{"compound": "monoclinic Tl₃Ce₂USe₆", "space_group": "C2/m, monoclinic", "method": "r2SCAN+rVV10", "nearest neighbours (U–Se) [Å]": 2.94, "nearest neighbours (Ce–Se) [Å]": 2.98, "nearest neighbours (Tl–Se) [Å]": 3.31}
{"compound": "Fe10AlB3", "space_group": "Fm-3m", "method": "DFT-r2SCAN", "nearest neighbours (Fe–B) [Å]": 2.10, "nearest neighbours (Fe–Al) [Å]": 2.49}
{"compound": "tetragonal Ag₄Si", "space_group": "P4̄2₁c, tetragonal", "method": "DFT-r2SCAN", "nearest neighbours (Ag–Si) [Å]": 2.54}
{"compound": "tetragonal Co₃Ni", "space_group": "P4/mmm, tetragonal", "method": "DFT-r2SCAN", "nearest neighbours (Co–Co) [Å]": 2.47, "nearest neighbours (Ni–Ni) [Å]": 2.47}
{"compound": "Ta3Nb2B6", "space_group": "Cmmm", "method": "DFT-r2SCAN", "nearest neighbours (B–B) [Å]": 1.80, "nearest neighbours (Ta–B) [Å]": 2.36, "nearest neighbours (Nb–B) [Å]": 2.40}
{"compound": "monoclinic Na₂PbPuCl₈", "space_group": "P2/m, monoclinic", "method": "r2SCAN+rVV10", "nearest neighbours (Pu–Cl) [Å]": 2.60, "nearest neighbours (Na–Cl) [Å]": 2.68, "nearest neighbours (Pb–Cl) [Å]": 2.76}
{"compound": "NaIn2I3", "space_group": "Immm", "method": "r2SCAN+rVV10", "nearest neighbours (Na–I) [Å]": 3.19, "nearest neighbours (In–I) [Å]": 3.39}
{"compound": "monoclinic YCu₂Br₆", "space_group": "C2/c, monoclinic", "method": "r2SCAN+U+rVV10", "nearest neighbours (Cu–Br) [Å]": 2.36, "nearest neighbours (Y–Br) [Å]": 2.77}
{"compound": "monoclinic PbPu(HF₂)₂F₄", "space_group": "C2/m, monoclinic", "method": "DFT-r2SCAN", "nearest neighbours (H–F) [Å]": 1.10, "nearest neighbours (Pu–F) [Å]": 2.14, "nearest neighbours (Pb–F) [Å]": 2.48}
{"compound": "SrCaBiF2", "space_group": "I4mm", "method": "DFT-r2SCAN", "nearest neighbours (Ca–F) [Å]": 2.34, "nearest neighbours (Sr–F) [Å]": 2.47, "nearest neighbours (Ca–Bi) [Å]": 3.50}
{"compound": "orthorhombic CaNiPtO₄", "space_group": "Imma, orthorhombic", "method": "r2SCAN+U", "nearest neighbours (Pt–O) [Å]": 2.03, "nearest neighbours (Ni–O) [Å]": 2.08, "nearest neighbours (Ca–O) [Å]": 2.17}
{"compound": "InICl2", "space_group": "C2/m", "method": "r2SCAN+rVV10", "nearest neighbours (In–Cl) [Å]": 2.55, "nearest neighbours (In–I) [Å]": 2.87}
{"compound": "rhombohedral Cu₃TeS₃Br", "space_group": "R3m, rhombohedral", "method": "DFT-r2SCAN", "nearest neighbours (Cu–S) [Å]": 2.29, "nearest neighbours (Te–S) [Å]": 2.42, "nearest neighbours (Cu–Br) [Å]": 2.58}
{"compound": "C8H2I3NO4Pb", "space_group": "P31", "method": "r2SCAN+rVV10", "nearest neighbours (N–H) [Å]": 1.01, "nearest neighbours (C–O) [Å]": 1.25, "nearest neighbours (C–N) [Å]": 1.38, "nearest neighbours (C–C) [Å]": 1.39, "nearest neighbours (C–I) [Å]": 2.10, "nearest neighbours (Pb–O) [Å]": 2.45}
{"compound": "orthorhombic CuAu₈In₂", "space_group": "Immm, orthorhombic", "method": "DFT-r2SCAN", "nearest neighbours (Cu–Au) [Å]": 2.76, "nearest neighbours (Au–Au) [Å]": 2.82, "nearest neighbours (Au–In) [Å]": 2.83}
{"compound": "Zr3Se", "space_group": "I-4", "method": "DFT-r2SCAN", "nearest neighbours (Zr–Se) [Å]": 2.76}
{"compound": "orthorhombic MgRhGa₄", "space_group": "Pmma, orthorhombic", "method": "DFT-r2SCAN", "nearest neighbours (Rh–Ga) [Å]": 2.39, "nearest neighbours (Ga–Ga) [Å]": 2.58, "nearest neighbours (Mg–Rh) [Å]": 2.63}
{"compound": "monoclinic BaCuOsO₆", "space_group": "C2, monoclinic", "method": "DFT-r2SCAN", "nearest neighbours (Os–O) [Å]": 1.79, "nearest neighbours (Cu–O) [Å]": 1.88, "nearest neighbours (Ba–O) [Å]": 2.65}
{"compound": "AgPdSbO4", "space_group": "Imma", "method": "DFT-r2SCAN", "nearest neighbours (Sb–O) [Å]": 2.01, "nearest neighbours (Pd–O) [Å]": 2.06, "nearest neighbours (Ag–O) [Å]": 2.32}
{"compound": "tetragonal LaMg₂Ag₂", "space_group": "I4/mmm, tetragonal", "method": "DFT-r2SCAN", "nearest neighbours (Ag–Ag) [Å]": 2.78, "nearest neighbours (Mg–Ag) [Å]": 2.82, "nearest neighbours (La–Ag) [Å]": 3.35}
{"compound": "tetragonal NiZnGa₄", "space_group": "P4/mcc, tetragonal", "method": "DFT-r2SCAN", "nearest neighbours (Ni–Ga) [Å]": 2.48, "nearest neighbours (Zn–Zn) [Å]": 2.48}
{"compound": "tetragonal La₂Ni₄ZnP₃", "space_group": "P4̄m2, tetragonal", "method": "DFT-r2SCAN", "nearest neighbours (Ni–P) [Å]": 2.34, "nearest neighbours (Ni–Zn) [Å]": 2.35, "nearest neighbours (La–Ni) [Å]": 3.07}
{"compound": "HfRh5", "space_group": "Cmmm", "method": "DFT-r2SCAN", "nearest neighbours (Rh–Rh) [Å]": 2.67, "nearest neighbours (Hf–Rh) [Å]": 2.74}
{"compound": "orthorhombic Sr₆TeS₄", "space_group": "Cmcm, orthorhombic", "method": "r2SCAN+rVV10", "nearest neighbours (Sr–S) [Å]": 2.92, "nearest neighbours (Sr–Te) [Å]": 3.32}
{"compound": "orthorhombic CaCu₂", "space_group": "Imma, orthorhombic", "method": "DFT-r2SCAN", "nearest neighbours (Cu–Cu) [Å]": 2.49, "nearest neighbours (Ca–Cu) [Å]": 2.95}
{"compound": "cubic Y₄MgAu", "space_group": "F4̄3m, cubic", "method": "DFT-r2SCAN", "nearest neighbours (Y–Au) [Å]": 2.92, "nearest neighbours (Mg–Mg) [Å]": 3.15, "nearest neighbours (Y–Mg) [Å]": 3.39}
{"compound": "monoclinic C₇H₆ClNO₅", "space_group": "P2₁, monoclinic", "method": "r2SCAN+rVV10", "nearest neighbours (H–O) [Å]": 0.97, "nearest neighbours (C–H) [Å]": 1.08, "nearest neighbours (C–O) [Å]": 1.22, "nearest neighbours (C–N) [Å]": 1.33, "nearest neighbours (C–C) [Å]": 1.38, "nearest neighbours (C–Cl) [Å]": 1.72}
{"compound": "triclinic BaAg₂GeTeS₃", "space_group": "P1, triclinic", "method": "r2SCAN+rVV10", "nearest neighbours (Ge–S) [Å]": 2.22, "nearest neighbours (Ag–S) [Å]": 2.46, "nearest neighbours (Ge–Te) [Å]": 2.58, "nearest neighbours (Ba–S) [Å]": 3.28}
{"compound": "tetragonal InSn₂Bi", "space_group": "I4̄2d, tetragonal", "method": "r2SCAN+rVV10", "nearest neighbours (In–Sn) [Å]": 2.82, "nearest neighbours (Sn–Bi) [Å]": 2.95}
{"compound": "monoclinic CaPtF₅", "space_group": "C2/c, monoclinic", "method": "DFT-r2SCAN", "nearest neighbours (Pt–F) [Å]": 1.96, "nearest neighbours (Ca–F) [Å]": 2.20}
{"compound": "triclinic C₁₆H₁₂Br₂N₄O₂", "space_group": "P1̄, triclinic", "method": "r2SCAN+rVV10", "nearest neighbours (C–Br) [Å]": 1.90}
{"compound": "YTiSi2O7", "space_group": "C2", "method": "r2SCAN+U", "nearest neighbours (Si–O) [Å]": 1.62, "nearest neighbours (Ti–O) [Å]": 2.01, "nearest neighbours (Y–O) [Å]": 2.21}